HSE06 hybrid DFT run on α-quartz SiO2 (P3221), Re on Si's site, net spin 4 μB at charge -1 and 3 μB at charge -2, in a metastable form at charge -1 (remark: a lower electronic state was found; one vibration describes it poorly; such values missed their lab check) finished: dimensionless Huang–Rhys coupling constant S for the defect relaxing in charge state -1 from its charge -2 geometry = 80, ħΩ (charge -1, -1/-2 configuration coordinate) = 35 meV, dimensionless Huang–Rhys coupling constant S for the defect relaxing in charge state -2 from its charge -1 geometry = 56, ħΩ (charge -2, -1/-2 configuration coordinate) = 42 meV, luminescence band width at 0 K for capture of a hole by the defect with charge -2 = 0.52 eV